Crystal & Case & Functional & H–H distance at the transition state (breaking bond) [Å] & ν$_{imag}$ of the transition state (magnitude, slab frozen) [cm^-1] & Transition-state net Bader charge of the adsorbate [e] & ZPVE correction to the forward barrier height [eV] \\
\hline
reaction H2* → 2 H* on Si-terminated IrSi(011) (axes b < a < c) precovered with 7.6 Si per nm² & surface cell area 1.57 nm² & rev-vdW-DF2 & 0.94 & 402 & -0.27 & -0.01 \\